aluminum rhodium fluoride AlRhF$_{6}$ (R$\bar{3}$), -1.5% uniaxial strain along [1-100] | MGGAC | calculated minimum direct band gap: 3.152 eV
CsRbBr$_{2}$F$_{2}$ (I4mm), at 3 GPa | r2SCAN | calculated minimum direct band gap: 2.850 eV
Zr2CN4 (P-3m1) | GW (G0W0 from r2SCAN) | calculated minimum direct band gap: 3.309 eV
MgZn$_{4}$SeTe$_{4}$ (Imm2), +2.4% uniaxial strain along [001] | LDA | calculated minimum direct band gap: 1.192 eV
YAgSSe (Cmm2) | HSE06 | calculated minimum direct band gap: 1.848 eV
CsMgInBr2Cl4 (C2) | r2SCAN | calculated minimum direct band gap: 4.018 eV
potassium lithium cadmium telluride KLiCdTe$_{2}$ (I$\bar{4}$m2) | HSE06 | calculated minimum direct band gap: 2.194 eV | harmonic average of the effective mass of holes over crystal directions: 0.610 m_e
mercury zinc sulfide Hg$_{2}$Zn$_{3}$S$_{5}$ (R3m) | PBEsol | calculated minimum direct band gap: 0.522 eV